First-principles data

| Crystal | Space group | Case | Functional | Mean binding energy of the Li [eV] | Mean voltage for removing all the Li [V] | Swelling with the Li, against the emptied crystal [%] | Energy above rivals with all the Li removed [meV per atom] | Calculated band gap with all the Li removed [eV] |
|---|---|---|---|---|---|---|---|---|
| Li2FeP4O12 | Pc | element: Li | hybrid DFT (HSE06) | 5.01 | 5.01 | 9.2 | 118 | 1.53 |